First-principles data

Calculations on Pnma NiSi(011) on Pnma CaH2(100) with r2SCAN+rVV10 (remark: this method failed a lab check: work of separation) yield a work of separation of 1.50 J/m². Calculations on Si(100) with a MoO3(100) overlayer, lattice match 2 with r2SCAN+rVV10 with HSE06 band edges yield a valence offset (film less substrate) of -2.41 eV and a conduction offset (film less substrate) of -0.327 eV. With r2SCAN+rVV10, we obtain for I4/m Ti5Te4(110) on P-3m1 CaZn2As2(0001) a shortest distance across of 2.69 Å and an interface dipole of -0.476 eV. Calculations on Au(111) on Ga2O3(100) (β-gallia structure) with r2SCAN+rVV10 yield a spacing of 2.69 Å. Calculations on Pnnm RuP2(101) on F-43m InP(100) with r2SCAN+rVV10 with HSE06 band edges yield a valence offset (film less substrate) of 0.337 eV and a conduction offset (film less substrate) of 0.000628 eV. Calculations on PrOI(001) with an Y2SiO5(10-1) overlayer with r2SCAN+rVV10 with HSE06 band edges (remark: 4f levels left out) yield a valence offset (film less substrate) of -0.357 eV and a conduction offset (film less substrate) of 1.88 eV. Calculations on monolayer MoSi2N4 on Ca2N with r2SCAN+rVV10 with HSE06 band edges (remark: this method failed a lab check: a barrier's change between two contacts, against spectra) yield an electron barrier of -0.185 eV and a hole barrier of 2.56 eV. Calculations on MoS2 monolayer on a TiTe2 electrode with r2SCAN+rVV10 yield a unrelaxed work of separation of 0.276 J/m², a spacing of 3.54 Å, a work function of the contact of 5.03 eV and a change of vacuum level on adding the sheet of 0.0178 eV. With r2SCAN+rVV10, we obtain for La2Si2O7(001) with a V2GaC(0001) overlayer a shortest distance across of 1.94 Å and an interface dipole of 0.931 eV. With r2SCAN+rVV10 with HSE06 band edges, we obtain for CuGaSe2(110) with a Na2Se(111) overlayer a valence offset (film less substrate) of -0.835 eV and a conduction offset (film less substrate) of 0.748 eV. Calculations on Bi12SiO20(110) with a PdCu3(110) overlayer with r2SCAN+rVV10 yield a shortest distance across of 1.90 Å and an interface dipole of 0.463 eV. Calculations on an amorphous SiO2/HfO2 gate stack with 75% Dy–25% Gd oxide dipole layer with DFT (r2SCAN) (remark: a learned potential made the glass) yield a threshold shift of -0.451 V, an added thickness of 2.54 Å and an energy per cation from its crystalline oxide of -0.101 eV. Calculations on YOI on PtO2 with r2SCAN+rVV10 with HSE06 band edges yield an electron barrier from the lower sheet into the upper of 2.34 eV. Calculations on CoMn on amorphous Al2O3 with DFT (r2SCAN) (remark: a learned potential made the glass) yield a work function of the parted electrode of 4.14 eV and a unrelaxed work of separation of 1.86 J/m². With r2SCAN+rVV10, we obtain for hexagonal MoTe2(0001) with a BaAgSb(0001) overlayer a work of separation of 0.559 J/m², a shortest distance across of 3.44 Å and an interface dipole of -2.29 eV. With r2SCAN+rVV10, we obtain for Ca5P3O12F(0001) with a Nb2GaC(0001) overlayer a shortest distance across of 1.99 Å and an interface dipole of 1.53 eV. With r2SCAN+rVV10 with HSE06 band edges, we obtain for PtTeS on HfNBr an electron barrier from the lower sheet into the upper of -1.23 eV. Calculations on tetragonal CuTiSiAs(102) (space group P4/nmm) with DFT (r2SCAN) yield a surface energy of 1.31 J/m². With r2SCAN+rVV10, we obtain for Pm-3m LaB6(111) on Cmc21 Al4CO4(110) a shortest distance across of 1.52 Å and an interface dipole of -0.963 eV. Calculations on a vertical Bi2Te2Se/PtSeTe heterostructure of monolayers with r2SCAN+rVV10 with HSE06 band edges (remark: unreliable, as it has next to no gap; this method failed a lab check: barrier for holes) yield a hole barrier from the lower sheet into the upper of 0.708 eV. Calculations on the interface of In0.3125Al0.6875As0.6875Sb0.3125 with InPSb (Sb fraction 0.1875) on a (110) InP substrate with HSE06 with spin–orbit coupling yield an electron barrier from the first layer into the second of -0.610 eV, a hole barrier from the first layer into the second of 0.0136 eV, a calculated first layer's gap of 1.46 eV and a calculated second layer's gap of 0.860 eV. Calculations on I-42d AgInSe2(101) on F-43m InSb(110) with r2SCAN+rVV10 with HSE06 band edges yield a valence offset (film less substrate) of -0.704 eV and a conduction offset (film less substrate) of 0.0896 eV. With DFT (r2SCAN), we obtain for trigonal Mg5SrSb4 (space group P-3m1) a bulk modulus of 44 GPa. With DFT (r2SCAN), we obtain for orthorhombic Fe4YSi2(130) (space group Pnnm) a work function of 4.06 eV. With r2SCAN+rVV10 with HSE06 band edges, we obtain for Bi2Se3O10(100) with a NaTmS2(10-14) overlayer (remark: 4f levels left out) a valence offset (film less substrate) of 1.90 eV and a conduction offset (film less substrate) of 0.379 eV. Calculations on MoSe2(0001) with a BaZrN2(001) overlayer with r2SCAN+rVV10 with HSE06 band edges yield a valence offset (film less substrate) of 0.784 eV and a conduction offset (film less substrate) of 1.37 eV. Calculations on WSe2 monolayer on a NbS2 electrode with r2SCAN+rVV10 yield a unrelaxed work of separation of 0.379 J/m², a spacing of 3.17 Å, a work function of the contact of 6.29 eV and a change of vacuum level on adding the sheet of -0.891 eV. With r2SCAN+rVV10 with HSE06 band edges, we obtain for BaS(100) with an AlP(110) overlayer a valence offset (film less substrate) of 0.661 eV and a conduction offset (film less substrate) of -0.139 eV. With r2SCAN+rVV10, we obtain for Fm-3m PtSn2(111) on P-3m1 SrMg2N2(0001) (remark: this method failed a lab check: work of separation) a work of separation of 1.05 J/m². Calculations on WTe2 on Mo0.5W0.5Se2 with r2SCAN+rVV10 yield a binding energy of 17.3 meV/Å², a spacing of 3.73 Å and an interface dipole of -0.0423 eV. Calculations on CuGaSe2(101) with a SrF2(110) overlayer, lattice match 2 with r2SCAN+rVV10 yield a work of separation of 0.443 J/m², a shortest distance across of 1.87 Å and an interface dipole of -1.57 eV. With r2SCAN+rVV10 with HSE06 band edges, we obtain for CaB2O4(101) with a SiC(100) (F-43m) overlayer a valence offset (film less substrate) of 3.88 eV and a conduction offset (film less substrate) of -1.12 eV.